Relaxed structures from a DFT study of Mg on Si's site at the C core of the 30° Shockley partial in SiC (F-43m)

They can include metastable forms and reference structures, such as a clean host or a free molecule. Learned potentials proposed many of the starting structures, and made any amorphous part.

The defect in the dipole's cell (C288MgSi287, charge -2), relaxed in r2SCAN:
576
Lattice="16.4965 -15.1155 0.7512 15.6266 15.1155 -0.6638 0 0 12.3218" pbc="T T T"
C 9.607 7.231 -0.273
Si 20.341 5.347 -0.167
C 20.323 7.224 -0.172
Si 11.4 7.848 -0.187
Si 22.092 7.861 -0.228
C 11.424 9.748 -0.168
C 16.859 2.196 -0.051
Si 13.278 2.819 -0.091
Si 18.618 2.831 -0.078
C 13.227 4.708 -0.141
C 18.574 4.714 -0.123
Si 15.001 5.334 -0.12
C 14.988 7.222 -0.132
Si 16.765 7.848 -0.128
C 16.771 9.734 -0.104
Si 13.218 10.368 -0.107
Si 18.548 10.361 -0.123
C 18.565 12.241 -0.073
Si 11.665 0.298 0.046
Si 16.936 0.31 0.034
C 13.267 12.261 -0.038
Si 15.068 12.897 -0.019
C 9.986 -0.396 0.117
C 13.504 -2.84 0.17
Si 9.994 -2.259 0.23
Si 20.633 -2.186 0.18
C 22.515 -5.319 0.31
C 24.321 -2.755 0.332
Si 8.253 -4.813 0.368
Si 24.313 -4.679 0.386
C 8.274 -2.997 0.364
C 6.464 -5.395 0.453
Si 4.703 -2.234 0.545
C 4.717 -0.357 0.644
Si 26.149 -2.174 0.652
Si 3.041 0.323 0.734
C 31.679 -0.323 0.841
Si 29.928 0.316 0.895
C 3.186 2.214 0.879
C 26.303 -0.284 0.954
Si 5.023 2.811 0.966
C 5.092 4.721 1.045
Si 26.523 2.894 1.135
C 8.854 2.091 1.189
C 26.545 4.764 1.168
Si 6.917 5.335 1.206
Si 8.705 7.876 1.242
C 7.358 -0.496 1.262
C 24.751 2.348 1.256
C 10.525 4.702 1.328
Si 22.995 5.389 1.286
C 22.984 7.254 1.295
Si 10.535 2.792 1.372
Si 21.272 2.846 1.402
C 15.906 4.709 1.428
C 21.237 4.728 1.365
Si 12.302 5.326 1.383
Si 17.676 5.338 1.417
C 12.307 7.225 1.365
C 17.659 7.222 1.407
Si 14.09 7.848 1.405
Si 19.432 7.851 1.379
C 14.107 9.741 1.432
C 19.431 9.728 1.399
Si 15.892 10.368 1.447
C 23.088 -0.306 1.491
C 14.188 2.193 1.477
C 19.518 2.206 1.467
Si 15.951 2.823 1.477
C 15.933 12.258 1.508
Si 17.723 12.896 1.496
C 12.531 -0.33 1.625
C 17.847 -0.318 1.586
Si 8.998 0.298 1.557
Si 14.278 0.309 1.587
Si 19.6 0.321 1.553
Si 24.728 0.529 1.592
C 14.395 -12.904 1.689
Si 16.181 -12.275 1.666
C 16.228 -10.383 1.727
Si 18.021 -9.758 1.737
Si 16.222 -4.72 1.739
C 16.175 -2.835 1.691
Si 12.608 -2.209 1.71
Si 17.943 -2.203 1.686
Si 12.692 -9.738 1.778
C 12.692 -7.859 1.797
C 18.032 -7.864 1.762
Si 14.467 -7.233 1.765
Si 19.824 -7.24 1.798
C 14.448 -5.35 1.754
C 19.811 -5.344 1.78
Si 10.89 -4.735 1.818
Si 21.599 -4.709 1.828
C 10.859 -2.863 1.784
C 21.556 -2.817 1.764
Si 7.358 -2.288 1.843
Si 23.334 -2.157 1.785
C 23.403 -7.852 1.898
Si 9.136 -7.246 1.896
C 9.126 -5.382 1.91
C 25.22 -5.32 1.962
Si 5.577 -4.76 2.009
C 5.588 -2.896 2.037
Si 27.026 -4.725 2.112
Si 5.754 0.295 2.105
C 27.066 -2.83 2.187
Si 28.884 -2.216 2.262
C 2.186 -0.328 2.274
Si 0.443 0.315 2.325
C 29.029 -0.321 2.414
Si 27.297 0.324 2.503
C 5.769 2.097 2.453
C 27.376 2.225 2.645
C 7.812 4.851 2.746
Si 25.662 5.386 2.731
Si 23.891 2.948 2.825
C 23.877 4.8 2.815
Si 9.578 5.332 2.832
C 9.628 7.259 2.807
C 22.164 2.226 2.942
Mg 7.783 2.716 2.856
C 13.221 4.705 2.939
Si 20.342 5.35 2.913
C 14.988 7.222 2.948
C 20.325 7.229 2.908
Si 11.405 7.862 2.891
Si 22.095 7.869 2.851
C 11.428 9.762 2.913
Si 22.224 0.333 3.042
C 11.488 2.179 2.972
C 16.861 2.197 3.027
Si 13.256 2.813 2.994
Si 18.619 2.831 3.001
C 18.576 4.715 2.956
Si 14.997 5.332 2.96
Si 16.767 7.85 2.952
C 16.778 9.738 2.976
Si 13.218 10.374 2.974
Si 18.559 10.367 2.957
C 13.262 12.267 3.046
C 18.599 12.253 3.008
C 15.195 -0.322 3.132
C 20.487 -0.308 3.121
Si 11.577 0.304 3.138
Si 16.944 0.311 3.112
Si 15.059 12.898 3.064
C 17.046 -12.906 3.197
Si 18.85 -12.282 3.203
C 13.514 -2.843 3.249
Si 15.271 -2.206 3.219
C 9.798 -0.351 3.219
Si 13.528 -12.267 3.25
C 13.566 -10.378 3.301
C 18.901 -10.385 3.277
Si 15.349 -9.752 3.278
Si 20.71 -9.769 3.328
C 15.355 -7.863 3.3
Si 11.804 -7.236 3.349
Si 17.139 -7.237 3.299
C 11.788 -5.362 3.342
C 17.122 -5.348 3.288
Si 13.553 -4.723 3.295
Si 18.904 -4.721 3.304
C 18.855 -2.831 3.25
Si 9.945 -2.212 3.315
Si 20.629 -2.193 3.265
C 10.033 -7.868 3.409
C 20.721 -7.862 3.351
Si 22.521 -7.234 3.428
C 22.52 -5.318 3.397
C 24.331 -2.743 3.41
C 6.457 -5.377 3.534
Si 8.219 -4.73 3.453
Si 24.318 -4.675 3.465
C 8.18 -2.82 3.454
Si 4.77 -2.244 3.627
Si 26.179 -2.185 3.73
C 4.937 -0.368 3.723
Si 3.148 0.306 3.808
C 31.653 -0.323 3.929
C 26.419 -0.315 4.046
Si 29.907 0.317 3.986
Si 24.774 0.528 3.957
C 3.222 2.197 3.998
Si 5.056 2.791 4.004
C 5.102 4.706 4.119
Si 26.537 2.902 4.221
C 26.551 4.77 4.249
Si 6.919 5.335 4.236
C 24.781 2.343 4.342
Si 8.706 7.875 4.315
C 10.519 4.689 4.408
C 21.235 4.73 4.445
Si 22.993 5.392 4.373
C 12.305 7.223 4.444
C 22.983 7.256 4.375
C 19.514 2.206 4.547
Si 10.56 2.774 4.5
Si 21.268 2.848 4.485
C 15.906 4.709 4.508
Si 12.299 5.322 4.46
Si 17.676 5.338 4.497
C 17.659 7.221 4.488
Si 14.089 7.847 4.485
Si 19.432 7.849 4.46
C 14.108 9.74 4.511
C 19.429 9.725 4.483
Si 15.893 10.368 4.526
C 23.197 -0.27 4.597
Si 14.282 0.309 4.649
Si 19.589 0.321 4.642
C 8.884 2.053 4.59
C 14.19 2.193 4.556
Si 15.952 2.823 4.555
C 15.935 12.257 4.583
Si 17.724 12.896 4.568
C 12.537 -0.332 4.675
C 17.839 -0.318 4.67
C 14.389 -12.903 4.772
Si 16.177 -12.273 4.75
C 16.227 -10.382 4.809
Si 18.02 -9.756 4.818
C 18.032 -7.862 4.843
Si 14.468 -7.232 4.846
C 14.448 -5.349 4.836
Si 16.221 -4.72 4.821
C 10.858 -2.864 4.84
C 16.173 -2.835 4.773
C 21.573 -2.804 4.845
Si 12.608 -2.211 4.777
Si 17.94 -2.203 4.768
Si 12.695 -9.735 4.859
C 12.693 -7.857 4.879
Si 19.826 -7.238 4.878
C 19.815 -5.34 4.861
Si 10.89 -4.737 4.884
Si 21.605 -4.702 4.91
Si 23.363 -2.139 4.873
Si 8.969 0.26 4.86
C 23.404 -7.852 5.012
Si 9.137 -7.248 4.957
C 9.127 -5.386 4.955
C 25.219 -5.32 5.045
Si 5.576 -4.769 5.102
Si 7.342 -2.293 5.107
Si 27.024 -4.726 5.196
C 5.581 -2.91 5.152
C 27.061 -2.83 5.281
C 2.196 -0.327 5.322
Si 28.878 -2.21 5.35
Si 0.449 0.315 5.383
Si 5.734 0.292 5.359
C 29.004 -0.315 5.518
Si 27.25 0.336 5.604
C 5.964 2.174 5.581
C 7.35 -0.498 5.69
C 27.375 2.23 5.731
C 7.812 4.668 5.841
Si 25.657 5.388 5.81
Si 7.841 2.737 5.883
Si 23.895 2.907 5.893
C 23.881 4.778 5.89
Si 9.603 5.311 5.912
C 9.608 7.23 5.886
Si 22.093 7.86 5.933
C 22.161 2.227 6.016
C 13.228 4.71 6.02
C 18.574 4.714 6.038
Si 15.002 5.335 6.04
Si 20.341 5.347 5.994
C 14.989 7.223 6.029
C 20.323 7.224 5.989
Si 11.401 7.848 5.969
Si 16.767 7.85 6.033
C 11.423 9.748 5.992
Si 18.551 10.363 6.038
Si 22.257 0.345 6.104
C 11.541 2.182 6.074
C 16.859 2.196 6.109
Si 13.286 2.821 6.084
Si 18.618 2.831 6.083
C 16.773 9.735 6.057
Si 13.218 10.368 6.053
C 18.571 12.245 6.089
C 13.267 12.261 6.123
Si 15.067 12.896 6.142
C 15.179 -0.322 6.216
C 20.503 -0.301 6.184
Si 11.675 0.298 6.217
Si 16.936 0.311 6.194
C 17.047 -12.905 6.278
Si 13.526 -12.268 6.335
Si 18.849 -12.279 6.285
C 13.504 -2.839 6.33
C 18.858 -2.83 6.329
Si 15.265 -2.205 6.3
Si 20.633 -2.186 6.341
C 9.995 -0.394 6.31
C 13.567 -10.378 6.383
C 18.903 -10.385 6.355
Si 15.348 -9.751 6.359
Si 20.712 -9.775 6.401
C 15.356 -7.863 6.381
C 20.72 -7.868 6.432
Si 11.799 -7.232 6.43
Si 17.139 -7.237 6.38
C 11.779 -5.355 6.424
C 17.123 -5.347 6.368
Si 13.548 -4.721 6.376
Si 18.905 -4.719 6.384
Si 9.998 -2.26 6.404
C 10.024 -7.855 6.49
Si 22.514 -7.231 6.512
C 22.515 -5.319 6.484
Si 8.255 -4.816 6.529
Si 24.314 -4.68 6.548
C 8.278 -3.001 6.527
C 24.321 -2.755 6.495
C 6.465 -5.396 6.615
Si 4.712 -2.232 6.707
Si 26.149 -2.174 6.813
C 4.74 -0.339 6.816
Si 3.053 0.319 6.9
C 31.679 -0.324 7.004
C 26.302 -0.284 7.115
Si 29.927 0.316 7.057
C 3.235 2.209 7.067
Si 5.071 2.816 7.115
C 5.099 4.712 7.21
Si 26.521 2.894 7.296
C 26.544 4.764 7.328
Si 6.911 5.31 7.34
C 7.373 -0.506 7.428
C 24.75 2.348 7.417
Si 22.995 5.388 7.447
Si 8.707 7.866 7.399
C 8.793 2.141 7.522
C 10.527 4.698 7.491
C 21.237 4.729 7.526
Si 12.311 5.327 7.542
C 12.305 7.223 7.526
C 22.985 7.253 7.456
Si 19.433 7.851 7.54
C 14.199 2.193 7.646
C 19.519 2.206 7.627
Si 10.572 2.799 7.556
Si 15.958 2.824 7.641
Si 21.272 2.846 7.562
C 15.908 4.71 7.589
Si 17.678 5.339 7.578
C 17.66 7.223 7.568
Si 14.09 7.848 7.566
C 14.106 9.74 7.593
C 19.432 9.729 7.56
Si 15.892 10.368 7.608
C 17.848 -0.318 7.746
C 23.087 -0.307 7.653
Si 9.009 0.267 7.749
Si 19.601 0.321 7.713
C 15.933 12.257 7.669
Si 17.723 12.895 7.656
Si 16.179 -12.274 7.831
Si 17.943 -2.203 7.846
C 12.538 -0.332 7.794
Si 14.285 0.308 7.752
Si 24.727 0.529 7.753
C 14.394 -12.904 7.853
C 16.228 -10.382 7.889
Si 18.02 -9.757 7.898
Si 12.691 -9.738 7.938
C 18.03 -7.864 7.924
Si 14.466 -7.233 7.924
C 14.448 -5.35 7.914
C 19.81 -5.345 7.942
Si 16.221 -4.72 7.899
C 16.176 -2.836 7.851
C 21.555 -2.817 7.927
Si 12.613 -2.213 7.874
Si 23.333 -2.158 7.947
C 12.692 -7.86 7.956
Si 19.822 -7.242 7.958
Si 10.892 -4.739 7.982
Si 21.597 -4.708 7.992
C 10.863 -2.866 7.953
Si 7.364 -2.303 8.006
C 23.414 -7.884 8.078
Si 9.137 -7.248 8.058
C 9.127 -5.384 8.072
C 25.219 -5.33 8.124
Si 5.579 -4.762 8.17
C 5.592 -2.895 8.199
Si 27.024 -4.73 8.271
C 27.064 -2.834 8.348
Si 5.8 0.277 8.274
Si 28.882 -2.218 8.422
C 2.188 -0.328 8.434
Si 0.443 0.314 8.485
C 29.026 -0.323 8.574
Si 27.295 0.323 8.664
C 5.986 2.154 8.658
C 27.373 2.224 8.805
C 7.811 4.665 8.927
Si 25.661 5.385 8.892
Si 7.824 2.739 8.96
Si 23.89 2.948 8.986
C 23.877 4.799 8.976
Si 9.604 5.311 9.003
C 9.607 7.227 8.969
Si 22.096 7.868 9.013
C 11.493 2.179 9.14
C 22.164 2.226 9.103
C 13.223 4.704 9.102
C 18.577 4.716 9.117
Si 15.001 5.332 9.122
Si 20.344 5.35 9.074
C 14.988 7.222 9.109
C 20.326 7.229 9.069
Si 11.4 7.848 9.053
Si 16.768 7.85 9.113
C 11.419 9.749 9.074
C 16.778 9.738 9.137
Si 13.214 10.368 9.135
Si 18.559 10.367 9.118
Si 22.223 0.334 9.203
C 16.867 2.197 9.189
Si 13.27 2.814 9.159
Si 18.623 2.832 9.163
C 13.258 12.262 9.206
C 18.6 12.256 9.167
Si 15.057 12.896 9.223
C 15.2 -0.324 9.295
C 20.486 -0.306 9.281
Si 11.588 0.299 9.305
Si 16.949 0.311 9.274
C 17.054 -12.905 9.357
Si 13.524 -12.267 9.41
Si 18.859 -12.277 9.366
C 18.904 -10.384 9.438
Si 15.346 -9.75 9.438
C 17.12 -5.346 9.448
C 13.518 -2.846 9.411
C 18.855 -2.831 9.411
Si 15.275 -2.208 9.38
Si 20.628 -2.191 9.426
C 9.797 -0.349 9.393
C 13.565 -10.377 9.462
Si 20.708 -9.769 9.493
C 15.354 -7.862 9.461
C 20.72 -7.865 9.512
Si 11.805 -7.239 9.51
Si 17.137 -7.235 9.46
C 11.791 -5.367 9.504
Si 13.555 -4.726 9.456
Si 18.902 -4.72 9.464
Si 9.949 -2.22 9.484
C 10.033 -7.869 9.571
Si 22.519 -7.244 9.591
C 22.52 -5.327 9.558
Si 8.221 -4.734 9.616
Si 24.317 -4.681 9.627
C 8.183 -2.823 9.617
C 24.33 -2.748 9.571
C 6.458 -5.377 9.695
Si 4.771 -2.24 9.785
Si 26.178 -2.187 9.891
C 4.944 -0.351 9.873
Si 3.147 0.304 9.965
C 31.649 -0.325 10.086
Si 29.904 0.316 10.145
Si 24.773 0.527 10.117
C 3.252 2.198 10.14
C 26.418 -0.318 10.207
Si 5.077 2.805 10.207
C 5.102 4.709 10.286
Si 26.536 2.901 10.382
C 26.55 4.769 10.411
Si 6.911 5.31 10.435
C 24.78 2.342 10.503
Si 22.993 5.391 10.534
C 22.983 7.255 10.536
Si 8.706 7.867 10.483
C 8.741 2.132 10.572
Si 10.549 2.787 10.644
Si 21.269 2.848 10.646
C 10.518 4.69 10.575
C 21.235 4.73 10.607
Si 12.306 5.322 10.626
C 12.302 7.22 10.606
C 17.659 7.221 10.649
Si 14.089 7.845 10.647
Si 19.432 7.849 10.621
C 19.429 9.726 10.644
C 14.198 2.192 10.713
C 19.516 2.207 10.709
Si 15.958 2.823 10.715
C 15.908 4.709 10.669
Si 17.678 5.338 10.658
C 14.105 9.738 10.671
Si 15.892 10.367 10.687
C 15.933 12.256 10.742
Si 17.722 12.895 10.727
C 12.541 -0.335 10.834
C 17.841 -0.318 10.833
C 23.197 -0.271 10.757
Si 14.286 0.307 10.81
Si 19.59 0.322 10.804
C 14.385 -12.903 10.929
Si 16.171 -12.271 10.905
C 16.175 -2.836 10.935
Si 12.611 -2.216 10.938
Si 17.941 -2.203 10.929
C 16.225 -10.38 10.967
Si 18.017 -9.751 10.978
Si 12.694 -9.736 11.02
C 12.693 -7.858 11.041
C 18.03 -7.859 11.001
Si 14.467 -7.232 11.008
Si 19.822 -7.236 11.038
C 14.448 -5.35 10.998
C 19.814 -5.339 11.02
Si 10.893 -4.743 11.044
Si 16.221 -4.721 10.982
C 10.863 -2.873 10.998
C 21.572 -2.803 11.003
Si 23.363 -2.139 11.034
Si 8.933 0.273 11.007
Si 9.137 -7.249 11.119
C 9.128 -5.387 11.117
Si 21.603 -4.7 11.068
C 23.413 -7.883 11.156
C 25.217 -5.328 11.205
Si 5.575 -4.767 11.262
C 5.578 -2.906 11.31
Si 7.339 -2.291 11.269
Si 27.022 -4.731 11.358
C 27.06 -2.834 11.442
Si 28.876 -2.212 11.511
C 2.19 -0.327 11.474
Si 0.445 0.315 11.538
Si 5.718 0.295 11.533
C 29.003 -0.317 11.678
C 7.338 -0.49 11.847
Si 27.25 0.335 11.764
C 5.946 2.175 11.757
C 27.375 2.229 11.891
C 7.804 4.675 12.01
Si 25.657 5.388 11.972
Si 7.822 2.741 12.072
Si 23.896 2.907 12.055
C 23.881 4.778 12.051
Si 9.597 5.313 12.091
C 11.528 2.182 12.204
C 22.161 2.227 12.178
C 20.504 -0.302 12.345
Si 22.258 0.345 12.266
C 17.041 -12.905 12.422
Si 18.839 -12.275 12.432
C 15.18 -0.322 12.377
Si 13.525 -12.268 12.494
C 13.566 -10.378 12.544
C 18.9 -10.381 12.508
Si 15.348 -9.751 12.52
C 15.356 -7.863 12.542
Si 17.139 -7.236 12.541
C 17.123 -5.347 12.529
Si 13.549 -4.722 12.537
Si 18.905 -4.719 12.544
C 18.859 -2.829 12.49
Si 15.266 -2.206 12.461
Si 20.708 -9.768 12.574
C 20.718 -7.862 12.587
Si 11.8 -7.233 12.592
C 11.78 -5.357 12.585
C 10.024 -7.856 12.651
Si 22.515 -7.231 12.667
